{"compound": "Os", "space_group": "P6_3/mmc", "system": "substitutional Ru solute on the Os site at the (0001) deformation fault (I2)", "method": "r²SCAN", "remark": "this method missed its lab check", "change in fault energy per 1% of sites, estimated for a dilute random solid solution [mJ/m²]": -2.2}